Simulation summary

We ran HSE06 hybrid DFT on a neutral Zn-on-Rh antisite (6-fold site) in SrRh2Zn2 [I4/mmm] (30-atom cell) (remark: doubtful: the average over energy may be far from the value at the Fermi level itself, and can even change the other way) and found that its DOS within ~0.4 eV of E_F is 0.346 states/eV per atom.

When neutral Ga on the Te site (site 2 of 3) in monoclinic ordered Ga₂Se₁.₅Te₁.₅ [Cm] (supercell size: 30 atoms, reference: pure elements) is calculated with HSE06 hybrid DFT (remark: doubtful: it includes the strain energy of another functional's geometry), the energy of formation is 2.1 eV.